DFT results

1. cubic Cu-Al compound Cu4Al (No. 198): r²SCAN, from the optical spectrum ħω_p (Drude) 3.96 eV
2. BaY2(TeO3)4 (P-1): r²SCANh calculated Eg 4.80 eV
3. tetragonal silver gallium tin sulfide AgGaSnS4 (No. 82): r²SCAN+rVV10 cell volume per atom 23.2 Å³ per atom
4. chalcopyrite MgSiAs2 (I-42d): HSE06 with spin-orbit coupling, on the junction's k-mesh calculated energy gap Eg of the crystal forming the junction (spin-orbit interaction included) 1.76 eV